DFT results

Task: estimate the r2SCAN+U result for Rb2NaTiF6 in Immm (remark: without LO-TO splitting).
Answer: highest Γ-point phonon frequency 526 cm⁻¹

Task: estimate the r²SCAN result for wurtzite AlP in P63mc (remark: without LO-TO splitting).
Answer: highest Γ-point phonon frequency 438 cm⁻¹

Task: estimate the r2SCAN+U result for SrCaMnTiO₆ in Pma2 (remark: has imaginary modes; without LO-TO splitting).
Answer: highest Γ-point phonon frequency 861 cm⁻¹

Q: What does r²SCAN give for ZnTa₂O₆ in Imm2 (remark: without LO-TO splitting)?
A: The highest Γ-point phonon frequency is 936 cm⁻¹.

Task: estimate the r2SCAN+rVV10 result for InTe in R3m (remark: without LO-TO splitting).
Answer: highest Γ-point phonon frequency 206 cm⁻¹

Q: What does r²SCAN give for MnSc2Se2S2 in Cm (remark: without LO-TO splitting)?
A: The highest Γ-point phonon frequency is 328 cm⁻¹.

Q: What does r2SCAN+U+rVV10 give for K₃MoCl₆ in P2₁/c (remark: without LO-TO splitting)?
A: The highest Γ-point phonon frequency is 327 cm⁻¹.

Task: estimate the r²SCAN result for SrS₂O₇ in P1̄ (remark: without LO-TO splitting).
Answer: highest Γ-point phonon frequency 1342 cm⁻¹